formula; space group; functional; birefringence in HSE06; refractive index in HSE06
PbCdC2O6; R-3; HSE06, on the structure from r²SCAN, of the electrons alone, at long wavelengths; 0.214; 1.808
Na2ZnN12; C2/m; HSE06, on the structure from r²SCAN, of the electrons alone, at long wavelengths; 0.532; 1.587
Ti(SeO3)2; P21/c; HSE06, on the structure from r²SCAN, of the electrons alone, at long wavelengths; 0.207; 1.996
KY(SeO3)2; Pnma; HSE06, on the structure from r²SCAN, of the electrons alone, at long wavelengths; 0.099; 1.683
NaB2AsO6; Fdd2; HSE06, on the structure from r²SCAN, of the electrons alone, at long wavelengths; 0.033; 1.645
ScOF; Pca2_1; HSE06, on the structure from r²SCAN, of the electrons alone, at long wavelengths; 0.161; 1.821
ZnBa2O2Br2; C2/m; HSE06, on the structure from r²SCAN+rVV10, of the electrons alone, at long wavelengths; 0.048; 1.861
AuCaCl3; P2/m; HSE06, on the structure from r²SCAN+rVV10, of the electrons alone, at long wavelengths; 0.200; 1.705
NaMgScCN2F4; Pnma; HSE06, on the structure from r²SCAN, of the electrons alone, at long wavelengths; 0.318; 1.569
Ca(SCN)2; P-4m2; HSE06, on the structure from r²SCAN, of the electrons alone, at long wavelengths; 0.429; 1.800
NaSbC2O6; R-3; HSE06, on the structure from r²SCAN, of the electrons alone, at long wavelengths; 0.386; 1.850
Ta2Cd2O6Se; Fd-3m; HSE06, on the structure from r²SCAN, of the electrons alone, at long wavelengths; 0.000; 2.263
AuNaF4; I4/mcm; HSE06, on the structure from r²SCAN, of the electrons alone, at long wavelengths; 0.043; 1.542
BiTaOF6; P21; HSE06, on the structure from r²SCAN, of the electrons alone, at long wavelengths; 0.112; 1.617
Sn2NaCl5; I4/mcm; HSE06, on the structure from r²SCAN+rVV10, of the electrons alone, at long wavelengths; 0.257; 2.035
BaCl2O4; Imm2; HSE06, on the structure from r²SCAN, of the electrons alone, at long wavelengths; 0.264; 1.623
Y2CS; R-3m; HSE06, on the structure from r²SCAN, of the electrons alone, at long wavelengths; 0.314; 3.371
BeLiAs; P4/nmm; HSE06, on the structure from r²SCAN, of the electrons alone, at long wavelengths; 0.312; 2.855
SrTa2O6; P-31m; HSE06, on the structure from r²SCAN, of the electrons alone, at long wavelengths; 0.268; 1.890
HgS2C2N2; C2/m; HSE06, on the structure from r²SCAN, of the electrons alone, at long wavelengths; 0.570; 1.853
LiBi(CO3)2; Pmc21; HSE06, on the structure from r²SCAN, of the electrons alone, at long wavelengths; 0.215; 1.773
HgGaF4; P-1; HSE06, on the structure from r²SCAN, of the electrons alone, at long wavelengths; 0.238; 1.654
Zn2HfO9P2; I4cm; HSE06, on the structure from r²SCAN, of the electrons alone, at long wavelengths; 0.038; 1.685
Pb3Ti3O12B2; P31m; HSE06, on the structure from r²SCAN, of the electrons alone, at long wavelengths; 0.023; 2.159